First-principles data

tetragonal LiAg2NbS4 [P-42m] | PBEsol | bulk modulus 21 GPa